Simulation summary

underdense amorphous InGaZnO4 of density 5.24 g/cm³, O atom (neighbours Ga at 1.83 Å (which has 4 O), In at 1.99 Å (4 O), Zn at 2.04 Å (4 O); 2.85 Å from the defect) at an O vacancy (charge 0; the missing O was bonded to 2 In and 1 Zn; nearest metals In at 1.8 Å, Zn at 2.1 Å, In at 2.5 Å, Ga at 3.1 Å and Ga at 3.6 Å) by LAK with a full core hole on r2SCAN geometries (remark: such values missed their lab check; a learned potential made the glass) -> O K-edge XAS onset shift vs. the same atom in the defect-free structure -1.02 eV, O K-edge absorption centroid shift relative to the same atom without the defect -0.05 eV
amorphous InZnO_x (In/Zn = 1/2), hydroxyl's O at interstitial H (charge +1) by LAK with a full core hole on r2SCAN geometries (remark: such values missed their lab check; a learned potential made the glass; some sites aren't minima in HSE06; some sites include a lasting rearrangement of the glass) -> displacement of the oxygen K-edge absorption threshold energy from the same atom's defect-free value, maximum over 27 sites 2.34 eV, 1σ dispersion of the change in onset position of the oxygen K absorption edge over 27 sites 0.36 eV, O K-edge XAS onset shift versus the same atom in the defect-free cell, averaged over 3 sites with 2 In neighbours 2.06 eV, O K-edge XANES onset energy shift with respect to the same atom in the defect-free host, averaged over the 6 sites where the absorber is bonded to 2 In and 1 Zn 1.78 eV, O K-edge XANES onset energy shift with respect to the same atom in the defect-free host, averaged over the 9 sites where the absorber is bonded to 1 In and 2 Zn 1.83 eV, O K-edge XAS onset shift versus the same atom in the defect-free cell, averaged over 6 sites with 3 Zn neighbours 1.76 eV